First-principles data

* Ni4PtSn (P6/mmm): r2SCAN volume-normalised absorption cross-section of a small spherical particle in water over 400–700 nm 19 μm²/μm³, volume-normalised absorption cross-section of a small spherical particle in water over 700–1350 nm 4.8 μm²/μm³